[r2SCAN+rVV10] monoclinic (P21/c) Hf0.5Zr0.5O2 with Sr on 3.12% of the cation sites, compensating vacancies on 1.56% of the O sites and uncompensated vacancies on 1.56% of the O sites, stress-free, one quasi-random Zr16Hf15SrO62 cell: average Bader charge per Sr atom = 1.53 e, average Bader charge per Hf atom = 2.68 e, average Bader charge per Zr atom = 2.64 e, average Bader charge per O atom = -1.35 e
[r2SCAN+rVV10] tetragonal (P42/nmc) ZrO2 with Sr on 6.25% of the cation sites and W on 6.25% of the cation sites, stress-free, one quasi-random Zr28Sr2W2O64 cell: average Bader charge per Sr atom = 1.60 e, average Bader charge per Zr atom = 2.69 e, average Bader charge per W atom = 3.11 e, average Bader charge per O atom = -1.32 e